DFT results

Al2WMo (C2/m), -2% biaxial strain in the (001) plane
functional: r²SCAN
largest W–ligand distance in the first coordination shell: 3.304 Å
relative change in the (001) interplanar spacing: 1.251 %

tetragonal Ba<sub>2</sub>PbTiO<sub>6</sub> (No. 123), under 8 GPa pressure
functional: HSE06
calculated direct band gap: 2.668 eV

WMoO6 (P4/n)
functional: PBEsol
calculated direct band gap: 0.496 eV

CuCl2 (P4/mmm)
functional: GFN1-xTB (tight binding)
C<sub>44</sub>: -2.93 GPa

double perovskite MgBa<sub>2</sub>TeO<sub>6</sub>, with the lattice vectors of MgPb<sub>2</sub>TeO<sub>6</sub>
functional: PBE
average nearest-neighbor distance ⟨d<sub>NN</sub>⟩: 2.142 Å
mean Ba-site bond distance (CN = 12): 2.855 Å

tetragonal NaLaPI (No. 123)
functional: HSE06
calculated energy band gap: 0.71 eV

tetragonal Ti<sub>2</sub>CoAl (No. 123)
functional: PBEsol
V/N: 14.0 Å³/atom

hexagonal WMoS<sub>2</sub>Se<sub>2</sub> (No. 187), under uniaxial strain of -2% in the [1-100] direction
functional: GFN1-xTB (tight binding)
V/N: 18.0 Å³/atom